Mg vacancy in Mg2In2Se5 in P-3m1 (in the growth that favours it most) was studied in r2SCAN+rVV10 with HSE06 band edges, where its defect formation energy at the valence band maximum (q = -2) equals 3.47 eV. Within r2SCAN+rVV10, a Ba2Cd2Sb3(001) slab in C2/m (top layer Ba, then Sb) is found to have a work function of 3.48 eV.